DFT results

Crystal  System  Theory  Remark  Result
amorphous In-Ga oxide (In:Ga = 2:1)  In atom (bonded to 5 O; 3.04 Å from the defect) at interstitial H (charge -1; as a hydroxyl; nearest metals Ga at 2.4 Å, In at 2.6 Å, Ga at 2.8 Å, In at 3.0 Å and In at 3.1 Å)  HSE06 on r2SCAN geometries  such values missed their lab check, which had only other elements; a learned potential made the glass; metals trap two of the electrons, and in HSE06 such forms are almost never as stable as charge +1  C_Q (e²qQ/h) of ¹¹⁵In 345 MHz
amorphous ternary oxide containing indium and zinc in a mole ratio of 2 to 1  In atom (bonded to 6 O; 3.57 Å from the defect) at interstitial H (charge -1; as H on metal; nearest metals In at 1.9 Å, In at 2.0 Å, Zn at 2.5 Å, Zn at 2.8 Å and In at 3.0 Å)  HSE06 on r2SCAN geometries  such values missed their lab check, which had only other elements; a learned potential made the glass; usually not the lowest form at this charge  C_Q (e²qQ/h) of ¹¹⁵In 163 MHz
amorphous In2O3  In atom (bonded to 6 O; 3.50 Å from the defect) at an O vacancy (charge 0; the missing O was bonded to 4 In; nearest metals In at 2.0 Å, In at 2.1 Å, In at 2.3 Å, In at 2.8 Å and In at 3.4 Å)  HSE06 on r2SCAN geometries  such values missed their lab check, which had only other elements; a learned potential made the glass; the structure isn't a minimum in HSE06; it may ionize in a larger cell  C_Q (e²qQ/h) of ¹¹⁵In 127 MHz
amorphous mixed oxide of indium, gallium and zinc in the atomic proportions 2:1:3  In atom (neighbours O at 2.10, 2.11, 2.15, 2.29 and 2.42 Å; H at 1.90 Å; nearest metal In at 3.15 Å; 1.9 Å from the defect) at an O vacancy holding two H (charge 0; as two H on metals; the missing O was bonded to 2 In and 2 Zn; nearest metals In at 2.2 Å, In at 2.2 Å, Zn at 2.4 Å, Zn at 3.1 Å and Zn at 3.1 Å)  LAK on r2SCAN geometries  such values missed their lab check, which had only other elements; a learned potential made the glass; the sign means little, as η is near 1  C_Q (e²qQ/h) of ¹¹⁵In -139 MHz; quadrupole asymmetry parameter η 0.96
amorphous In-Zn oxide (In:Zn = 1:2)  In atom (bonded to 6 O; 3.78 Å from the defect) at interstitial H (charge -1; as H on metal; nearest metals Zn at 1.9 Å, In at 1.9 Å, Zn at 1.9 Å, Zn at 3.2 Å and Zn at 3.2 Å)  r2SCAN meta-GGA  such values missed their lab check, which had only other elements; a learned potential made the glass; usually not the lowest form at this charge; includes a lasting rearrangement of the glass  C_Q (e²qQ/h) of ¹¹⁵In -159 MHz; quadrupole asymmetry parameter η 0.22
amorphous ternary oxide containing indium and zinc in a mole ratio of 5 to 1  In atom (bonded to 5 O at 2.05 to 2.38 Å), quenched sample no. 7, free of defects  LAK on r2SCAN geometries  such values missed their lab check, which had only other elements; a learned potential made the glass  C_Q (e²qQ/h) of ¹¹⁵In -206 MHz
amorphous mixed oxide of indium, gallium and zinc in the atomic proportions 10:1:1  In atom (bonded to 5 O; to 6 O without the defect; 3.59 Å from the defect) at interstitial H (charge -1; as H on metal; nearest metals In at 1.9 Å, In at 2.0 Å, Zn at 2.5 Å, In at 3.0 Å and In at 3.6 Å)  HSE06 on r2SCAN geometries  such values missed their lab check, which had only other elements; a learned potential made the glass; usually not the lowest form at this charge  C_Q (e²qQ/h) of ¹¹⁵In -284 MHz
amorphous mixed oxide of indium, gallium and zinc in the atomic proportions 3:2:1  In atom (bonded to 7 O at 2.10 to 2.39 Å), quenched sample no. 6, free of defects  LAK on r2SCAN geometries  such values missed their lab check, which had only other elements; a learned potential made the glass  C_Q (e²qQ/h) of ¹¹⁵In 183 MHz
amorphous In-Ga-Zn oxide (In:Ga:Zn = 4:1:1)  In atom (bonded to 5 O at 2.07 to 2.25 Å), defect-free, quenched sample 6  r2SCAN with semicore states  such values missed their lab check, which had only other elements; a learned potential made the glass  C_Q (e²qQ/h) of ¹¹⁵In 374 MHz
amorphous ternary oxide containing indium and gallium in a mole ratio of 3 to 1  In atom (with a share of the trapped electrons; neighbours O at 2.11, 2.17 and 2.19 Å; nearest metal In at 2.80 Å; 3.25 Å from the defect) at interstitial H (charge -1; as a hydroxyl; nearest metals In at 2.6 Å, In at 2.6 Å, In at 3.0 Å, In at 3.0 Å and Ga at 3.2 Å)  HSE06 on r2SCAN geometries  such values missed their lab check, which had only other elements; a learned potential made the glass; it may ionize in a larger cell; metals trap two of the electrons, and in HSE06 such forms are almost never as stable as charge +1; includes a lasting rearrangement of the glass  C_Q (e²qQ/h) of ¹¹⁵In -346 MHz; quadrupole asymmetry parameter η 0.23